Calculated properties

K₂SSe₃Ta₂ (#156) by HSE06 → ΔEf -1.10 eV per atom
SrYMg₄Pt₂ intermetallic (#38) by BEEF-vdW (remark: doubtful: it includes the strain energy of another functional's geometry) → ΔEf -0.62 eV per atom
TaNb2CN2 (P-3m1) by MACE-MPA-0 (machine-learned potential) → ΔEf -0.85 eV per atom
Ba2FePbS6 (P4/mmm) by mBEEF (remark: doubtful: it includes the strain energy of another functional's geometry) → ΔEf -0.89 eV per atom
Nb₃VAu₂ intermetallic (#1) by PBEsol → ΔEf -0.10 eV per atom
Mg₅STe₅Zn (#156) by r²SCAN-L (remark: doubtful: it includes the strain energy of another functional's geometry) → ΔEf -0.99 eV per atom
AuIn₈ intermetallic (#139) by r²SCAN → ΔEf -0.02 eV per atom
Ni2CuSn (Pmmn) by revTPSS (remark: doubtful: it includes the strain energy of another functional's geometry) → ΔEf -0.21 eV per atom
sodium copper lanthanum arsenide (NaCu₂LaAs₂) (#164) by PBEsol → ΔEf -0.67 eV per atom
gold copper gallium sulfide (AuCu₂GaS₄) (#40) by r²SCAN → ΔEf -0.38 eV per atom
Zr6ZnBi2 (P-62m) by AM05 (remark: doubtful: it includes the strain energy of another functional's geometry) → ΔEf -0.38 eV per atom
strontium calcium molybdenum oxide (SrCaMoO₅) (#1) by HSE06 → ΔEf -2.63 eV per atom
rubidium zirconium titanium phosphide (Rb₄ZrTiP₄) (#23) by LDA (remark: doubtful: it includes the strain energy of another functional's geometry) → ΔEf -0.65 eV per atom
iron lead silicide (Fe₆PbSi) (#166) by WC → ΔEf 0.05 eV per atom
strontium nickel iron fluoride (SrNiFeF₇) (#5) by PBE+U → ΔEf -3.02 eV per atom
Ti₂TaAl intermetallic (#123) by WC → ΔEf -0.23 eV per atom